Computed values

an adatom of Ni on free-standing monolayer MoS2 (2H) under 2% biaxial tension by DFT-HSE06 (remark: such sites, shapes and spins missed their lab check) → out-of-plane height of Ni above the monolayer's outer atomic plane in the 0 charge state 0.96 angstrom, Bader charge of Ni for the defect in charge state 0 0.32 e